Computed values

Calculations on LuTaN2O (Ima2) with WC (remark: doubtful: it includes the strain energy of another functional's geometry) yield a formation energy of -2.20 eV/atom.

With HSE06, we obtain for CuBiTiS4 (Imma) a formation energy of -0.80 eV/atom.

With MACE-MPA-0 (machine-learned potential), we obtain for the hafnium niobium carbide Hf2NbC3 (P-3m1) a formation energy of -0.89 eV/atom.

With HSE06, we obtain for NbAg2Au (I4/mmm) a formation energy of 0.32 eV/atom.